{"compound": "(110)-oriented FeSi-type PtGa surface", "system": "6.9 Å thick", "method": "DFT-PBE", "density of states within about 0.2 eV of the Fermi level [states/eV per atom]": 0.309}
{"compound": "(111)-oriented L12 NbRu3 surface", "system": "11.2 Å thick", "method": "DFT-PBE", "density of states within about 0.2 eV of the Fermi level [states/eV per atom]": 1.221}
{"compound": "(110)-oriented rocksalt ZrN surface", "system": "8.1 Å thick", "method": "DFT-PBEsol", "density of states within about 0.2 eV of the Fermi level [states/eV per atom]": 0.526}
{"compound": "(110)-oriented TiCrN2 surface", "space_group": "P4/mmm, tetragonal", "system": "6.2 Å thick", "method": "DFT-PBEsol", "density of states within about 0.2 eV of the Fermi level [states/eV per atom]": 0.510, "spin polarisation near the Fermi level [%]": 42.77, "largest spin moment on one atom [μB]": 2.348}
{"compound": "Cs2TiPCl", "space_group": "P-6m2, hexagonal", "method": "WC", "density of states within about 0.2 eV of the Fermi level [states/eV per atom]": 0.546, "spin polarisation near the Fermi level [%]": 82.86, "largest spin moment on one atom [μB]": 1.118}
{"compound": "YPdGe", "space_group": "F-43m", "system": "(110) surface, 9.1 Å film", "method": "DFT-PBEsol", "remark": "doubtful", "density of states within about 0.2 eV of the Fermi level [states/eV per atom]": 0.468}
{"compound": "(010)-oriented AuCuSn8 surface", "space_group": "C222, orthorhombic", "system": "11.6 Å thick", "method": "DFT-r2SCAN", "remark": "doubtful", "density of states within about 0.2 eV of the Fermi level [states/eV per atom]": 0.457}
{"compound": "bcc Fe", "space_group": "Im-3m", "system": "(111) surface, 4.9 Å film", "method": "DFT-PBE", "remark": "doubtful", "density of states within about 0.2 eV of the Fermi level [states/eV per atom]": 1.117}
{"compound": "CoCu", "space_group": "C2/m", "system": "(100) surface, 16.5 Å film", "method": "DFT-PBE", "density of states within about 0.2 eV of the Fermi level [states/eV per atom]": 0.900, "spin polarisation near the Fermi level [%]": -62.29, "largest spin moment on one atom [μB]": 1.698}
{"compound": "(010)-oriented WTiO4 surface", "space_group": "Cmmm, orthorhombic", "system": "13.7 Å thick", "method": "DFT-r2SCAN", "density of states within about 0.2 eV of the Fermi level [states/eV per atom]": 0.658}
{"compound": "Ta2Ga3", "system": "(100) film, about 10 Å thick ({310} on the underlying cubic axes), with In for the outermost Ga", "method": "DFT-PBEsol", "density of states within about 0.2 eV of the Fermi level [states/eV per atom]": 0.572}
{"compound": "Ta2TiC3", "space_group": "I4/mmm, tetragonal", "method": "DFT-r2SCAN", "density of states within about 0.2 eV of the Fermi level [states/eV per atom]": 0.292}